We ran r²SCAN on LiCu2P (P-3m1) and found that its V/N is 12.9 Å³/atom.